Crystal; Symmetry; System; Method; Remark; Result; measured
β-FeSi2; -; Ag(Fe) center (site 2 of 2), substituted fraction x = 1/8; TASK; -; "M_tot per cell 3.003 μ_B; highest spin magnetic moment among all atomic sites 1.034 μ_B"; -
(010)-oriented α-RhBi2 surface; -; thickness t = 6.8 Å; HSEsol+SOC; doubtful: this k-mesh is coarse for a metal; E_vac − E_CBM 4.09 eV; -
CdInGaSiAs4; I-4; -; vdW-DF-cx; doubtful: the gap is so narrow that the bands may be crossed or inverted; calculated electronic band gap 0.14 eV; -
Nb2W2S5Te3; P3m1, No. 156; Te(S) (q = 0) center (site 5 of 5), 36-atom supercell; optB88-vdW; -; near-Fermi-level density of states (DOS, window half-width ≈ 0.4 eV) 0.467 states/eV per atom; -
MnGeO3; Cmcm, No. 63; V(Mn) (q = 0) center, 30-atom supercell; r2SCAN; "not the ground state; doubtful: two programs disagree under PBEsol"; M_tot per cell 23 μ_B; -
ScVO4; C2/c, No. 15; Ag(V) center, substituted fraction x = 1/4; LDA; doubtful: it includes the strain energy of another functional's geometry; substitution energy E_sub 11.38 eV; -
Sc4AsSe3; Cmmm, No. 65; -; r2SCAN; -; "a-axis length 7.771 Å; b-axis lattice constant 10.96 Å; c-axis lattice parameter 3.864 Å; theoretical density 4.961 g/cm3; nearest-neighbor distance averaged over all atoms 2.699 Å; mean separation ⟨d⟩ between selenium and its 6 closest neighbors 2.767 Å"; -
RhSb3S8; R-3m, No. 166; free-standing 2D crystal, layer count 1; rev-vdW-DF2; -; work function 5.43 eV; -
MgTaPd6; P4/mmm, No. 123; Cu(Mg) center, substituted fraction x = 1/4; PBEsol; -; substitution energy E_sub 1.85 eV; -
PuRh3; Pm-3m, No. 221; -; LDA; doubtful: the reference from which the result counts may be unsound; formation energy from the elements -0.24 eV per atom; formation enthalpy = -198 kJ/mol (298 K, Knudsen effusion mass spectrometry)
hexagonal LiO; P63/mmc, No. 194; Co(Li) center (site 1 of 2), substituted fraction x = 1/36; vdW-DF-C09; -; "M_tot per cell 2 μ_B; highest spin magnetic moment among all atomic sites 1.805 μ_B"; -
(100)-oriented InAl2Sb3 surface; C2, No. 5; thickness t = 13.3 Å; HSE12; -; E_vac − E_CBM 3.76 eV; -
(001)-oriented Pt2Pd2Ni5 surface; C2/m, No. 12; thickness t = 11.0 Å; r2SCAN; -; "nearest-neighbor distance averaged over all atoms 2.479 Å; slab thickness d between the centres of the outermost atoms 9.240 Å; minimum interatomic distance 2.374 Å"; -
MoW3Te8; Imm2; Bi substituting for Te (site 2 of 4), 6.25% Bi; rev-vdW-DF2; -; "calculated largest eigenvalue gap in the neighborhood of the Fermi level 0.608 eV; calculated E_gap (HOMO-LUMO) 0.000 eV"; -
Ca2Cu2AsSb; P-6m2, No. 187; H(i) (q = 0) center, relative to the pure elements, supercell of 24 atoms; HSE06; doubtful: it includes the strain energy of another functional's geometry; defect formation energy 0.67 eV; -
(11-20)-oriented Mg2Pb3S3Se2 surface; R3m, No. 160; thickness t = 8.1 Å; AM05; doubtful: the cells may differ in a second way, such as a distortion that only some of them made, so their differences needn't come from the stated change; VBM depth below vacuum 4.92 eV; -